DFT results

PdTe2V (Pmna, orthorhombic) | r2SCAN+rVV10 | occupation n_4d per Pd atom: 9.3 | mean energy of the filled palladium 4d states measured from the Fermi level: -3.69 eV | occupation n_3d per V atom: 3.8 | mean energy of the filled vanadium 3d states measured from the Fermi level: -1.62 eV | occupation n_5s per Te atom: 1.8 | mean energy of the filled tellurium 5s states measured from the Fermi level: -11.56 eV
Rh2Sn2Zn (P4/mbm, tetragonal) | DFT (r2SCAN) | EFG tensor eigenvalue Vzz for Sn: 11.5 ×10²¹ V/m² | Sn quadrupolar asymmetry parameter ηQ: 0.26
Sr2AcTaO6 (P21/c) | DFT (r2SCAN) | occupation n_2p per O atom: 5.0 | band center ε_2p − E_VBM of occupied O states: -1.65 eV
Cr3Se2S2 (C2/m) | DFT (r2SCAN) | resistivity × MFP, worst axis: 83.9 ×10⁻¹⁶ Ω m² | transport spin polarization Pt: 100 %